Simulation summary

1. p(2×1)-O/Mo(110) (0.5 ML, threefold hollow), C atom (bonded to H, 2 C and Mg; C-C 1.41 to 1.42 Å, C-Mg 2.48 Å; one of 5 alike) of intact adsorbed MgCp2, θ = 0.89 nm⁻²: r2SCAN ΔSCF on r2SCAN+rVV10 geometries (remark: its lab check passed, but had no case like this; partly dissociated, with a bond stretched by over 18%) C 1s core-level binding energy relative to E_F (calibrated against one experimental peak) 283.75 eV
2. α-cristobalite SiO2(101) slab terminated by 2.4 Me3SiO and 2.4 OH groups per nm² of surface, C atom (in a molecule with no bond to the surface; bonded to 3 H and C) of intact adsorbed EtOH, θ = 0.61 nm⁻²: HSE06 ΔSCF on r2SCAN+rVV10 geometries (remark: its lab check passed, but had no case like this; one of several forms of this termination) C 1s BE (vs. E_vac of the adsorbate-free surface, one-point calibration to experiment) 289.84 eV